First-principles data

Crystal & Space group & System & Functional & Remark & Result & measured \\
\hline
ordered Mg$_{0.5}$Cd$_{0.5}$S$_{0.5}$Se$_{0.5}$ & #8 & neutral oxygen in an interstitial position, 36-atom cell, from the pure elements & LAK & doubtful: it includes the strain energy of another functional's geometry & defect formation enthalpy ΔH$_f$ -0.83 eV & - \\
Au1 Ir1 V6 & #200 & neutral boron in an interstitial position, 32-atom cell, from the pure elements & r2SCAN+SOC & - & defect formation enthalpy ΔH$_f$ 1.74 eV & - \\
Cu2Co2Cl6IBr & P1 & - & DFT-PBEsol & doubtful & volume 26.2 A^3/atom & - \\
ordered Hg$_{0.5}$Zn$_{0.5}$S & #122 & - & DFT-PBEsol & doubtful & static dielectric constant κ 15.3 & - \\
In1 Pd6 Ti1 & #123 & neutral titanium-on-palladium antisite defect (next to 8 Pd and 4 Ti), 32-atom cell & DFT-HSE06 & - & DOS near E$_F$ (about ±0.4 eV) 0.297 states/eV per atom & - \\
MgZnSe2 & Pmn21 & (100) surface, 8.2 Å film & DFT-PBEsol & - & valence band maximum below the vacuum level 6.01 eV & - \\
alpha-ferric oxide (11$\bar{2}$0) & #167 & 4.7 Å film & HSEsol & doubtful: it includes the strain energy of another functional's geometry & γ$_{surf}$ 2.06 J m-2 & Fe2O3 (R-3c): mean surface energy 1.35 J/m² (300 K) \\
Mn1 Rh1 Te1 & - & film with its surfaces parallel to the (110) planes, about 11 Å thick (on the ordered crystal's own axes), with Fe for the outermost Mn & DFT-HSE06 & - & theoretical energy band gap 0.00 eV & - \\
As3 Cu1 Ge2 & #9 & germanium-site silicon (site 1 of 2), 1 in 12 & DFT-r2SCAN & - & substitutional energy -0.09 eV & - \\
B1 Pt3 & #17 & - & DFT-HSE06 & - & DOS near E$_F$ (about ±0.4 eV) 0.348 states/eV per atom & - \\
Ba8Ca & I4/mmm & (100) surface, 6.4 Å film & vdW-DF-cx & - & theoretical energy band gap 0.00 eV & - \\
Co4 Hf4 In3 Ir4 Zn1 & #215 & - & DFT-PBEsol & - & enthalpy of formation -0.49 eV/atom & - \\